Computed values

According to PET-OMAD-S (machine-learned potential), In₂AlGaSb₂As₂ (space group No. 7) (2/2 superlattice) has a VRH shear modulus G of 25.07 GPa and a Hill Young's modulus E_H of 64.68 GPa.

According to DFT (r2SCAN), CsRbSe (space group No. 129) (1/1 superlattice) has an electron effective mass of 0.34 m0.

According to DFT (r2SCAN), wurtzite InSb (space group No. 186) has a calculated E_gap of 0.00 eV. In experiments on InSb (zincblende, F-43m), the band gap is 0.18 eV (298 K).

At the DFT-PBEsol level, MgCdHg₄Se₆ (space group No. 5) (2/2 superlattice) shows an avg. distance from Cd to its 4 NNs of 2.682 angstrom and an avg. distance from Mg to its 4 NNs of 2.643 angstrom.